| compound | symmetry | case | functional | remark | result |
|---|---|---|---|---|---|
| Cd₂HgZnSe₄ | Cm | (001) biaxial strain, ε = +1.6% | r2SCAN | - | computed smallest valence-to-conduction band gap at the same k-point 0.567 eV |
| chalcopyrite AGSe | - | under uniaxial strain of +2.4% in the [110] direction | PBEsol | - | lowest zone-centre optic mode frequency (negative when imaginary) 23.77 1/cm |
| Mo2SSe3 | P-1 | - | rVV10 | - | lowest zone-centre optic mode frequency (negative when imaginary) 108.2 1/cm |
| In₄PAs₂Sb | I-42m | - | HISS+SOC | - | computed smallest valence-to-conduction band gap at the same k-point 0.624 eV |
| Y₂TiNiCu₂Al₃ | Amm2 | - | HSE12s | - | computed Eg 0.0 eV |
| CoNiZnGa | I-4m2 | - | LDA | doubtful: it includes the strain energy of another functional's geometry | ΔHf -0.3 eV/atom |
| MoN (molybdenum mononitride) | P6₃/mmc | ε_biax = +2.4% in the (11-20) plane, all other strains zero | MS-PBEl | - | DOS near EF (about ±0.2 eV) 0.379 states/eV per atom; energy difference ΔE with respect to the unstrained lattice 29.70 meV atom⁻¹; direction-averaged in-plane stress σip (positive for tension) 19.32 GPa |
| alpha-tin monosulfide | Pnma | - | PET-MAD-S 1.6 (machine-learned potential) | - | lowest zone-centre optic mode frequency (negative when imaginary) 33.62 1/cm |
| Cd₅ZnS₅Se | P3m1 | - | r2SCAN | - | me* 0.15 m_e |
| HfSiGe₂O₈ | Cmm2 | - | PBEsol | - | transverse acoustic velocity vT in polycrystalline form 4.387 km s⁻¹; Debye temperature (elastic) 679.1 K |
| WC-type ZrSe | - | - | HSE06 | - | highest Γ-point phonon frequency of the simulation cell 257.0 1/cm |
| Ti₄Bi₂Sb₅As | Amm2 | (010) biaxial strain, ε = +2.4% | PET-OMat-S (machine-learned potential) | - | energy difference ΔE with respect to the unstrained lattice 14.13 meV atom⁻¹; direction-averaged in-plane stress σip (positive for tension) 3.921 GPa |
| rock salt zinc oxide | - | under uniaxial strain of +1.5% in the [001] direction, other dimensions fixed | LDA | - | energy difference ΔE with respect to the unstrained lattice 1.605 meV atom⁻¹; uniaxial stress σ (positive in tension) 3.905 GPa |
| Na₂LaScSeS₃ | Pm | (010) biaxial strain, ε = +1% | HSE06 | - | computed smallest valence-to-conduction band gap at the same k-point 2.871 eV; energy difference ΔE with respect to the unstrained lattice 1.338 meV atom⁻¹; direction-averaged in-plane stress σip (positive for tension) 0.892 GPa |
| RbICl₂ (rubidium dichloroiodide) | P6₃/mmc | - | PBEsol | - | static dielectric constant ε0 5 |
| CuPdAs | F-43m | - | r2SCAN | - | ρ 8.402 g/cm^3; mean nearest-neighbour distance 2.505 Å; length of lattice vector a 5.785 Å; avg. NN distance at the Cu site (4 neighbors) 2.505 Å |